orthorhombic Al₃AgSc₄ (space group Pmmm, No. 47)
functional: DFT-r2SCAN
states at the Fermi level: 0.66 per eV per atom

MnRhPdSn (space group I-4m2)
functional: DFT-r2SCAN
plasma frequency: 3.97 eV
rms Fermi velocity: 5.14 ×10⁵ m/s
resistivity times mean free path: 16.7 ×10⁻¹⁶ Ω m²
lowest plasma frequency: 2.53 eV
highest plasma frequency: 4.52 eV
resistivity times mean free path along best axis: 13.2 ×10⁻¹⁶ Ω m²

orthorhombic La₂CaSe₃ (space group Immm, No. 71)
functional: r2SCAN+rVV10
absorption of a small sphere in water (400 to 700 nm): 17 μm²/μm³
absorption of a small sphere in water (700 to 1350 nm): 29 μm²/μm³

tetragonal Ga₃Mg (space group I4/mmm, No. 139)
functional: DFT-r2SCAN
formation energy: -0.03 eV/atom